When the (110) surface of PbOsO3 [Fd-3m] is calculated with r2SCAN+rVV10, the E_surf is 1.22 J/m2. When GaYSe3 [Cmc2_1] is calculated with G₀W₀@r2SCAN (with r2SCAN's spin-orbit coupling added), the calculated minimum direct band gap (G0W0+SOC) is 2.49 eV and the calculated energy of the minimum direct gap above Eg in G₀W₀ with SO coupling is 0.00 eV. When Sn5Sr3 [Cmcm] is calculated with r2SCAN, the bulk elastic modulus is 36 GPa. We ran r2SCAN on the (101) SnBa3O4 surface [P2_1/c] and found that its E_surf is 0.53 J/m2. When ReTaLa3O10 [Cm] is calculated with r2SCAN, the calculated Eg (direct) is 0.75 eV. We ran HSE06 on Mg7PbAg16O32 [I-4] and found that its calculated E_gap is 0.00 eV. When Zr4O [R-3] is calculated with PBEsol, the V/N is 18.5 Å³ per atom. We ran r2SCAN+rVV10 on the (001) NbSb7F40 surface [P-1] and found that its E_surf is 0.14 J/m2. When the (21-30) Al3RuZr2 surface [P6_3/mmc] is calculated with r2SCAN, the vacuum work function is 3.91 eV. We ran r2SCAN on Sr6In2N [Fm-3m] and found that its calculated E_gap is 0.00 eV. When the (0001) ZnGeO3 ilmenite surface is calculated with the study of adsorption in HSE06 (starting from r2SCAN's structures), the OH adsorption energy (HSE06) is 2.48 eV. When the (203) SnHgAg2Te2Se2 surface [P1] is calculated with r2SCAN+rVV10 (remark: a learned potential puts a cut that couldn't be used 0.09 J/m² lower), the ionization potential (semilocal DFT) is 5.28 eV and the electron affinity χ from a semilocal functional is 5.12 eV. When the (321) TiPbO4 surface [I4_1md] is calculated with r2SCAN, the E_surf is 0.92 J/m2. We ran r2SCAN on Al3GaN4 [Pm] and found that its hydrogenic donor binding energy is 60.3 meV, its aB* of a hydrogen-like donor is 13.9 Å and its static dielectric constant for point-charge screening is 8.5. We ran r2SCAN on the (10-11) Al3Pd4Ge surface [R3] and found that its E_surf is 1.29 J/m2. When the (21-34) AlIn3O6 surface [R-3] is calculated with r2SCAN+rVV10, the electron affinity χ from a semilocal functional is 4.04 eV and the ionization potential (semilocal DFT) is 6.41 eV.